DFT results

When Cl_{O} in cubic yttrium(III) oxide (charge 0, spin 1/2, about C1 symmetry) is calculated with r²SCAN on HSE06 geometries, the N↑ − N↓ summed over all Cl atoms is 0.01 electrons, the N↑ − N↓ summed over all O atoms is 0.34 electrons and the N↑ − N↓ summed over all Y atoms is 0.65 electrons.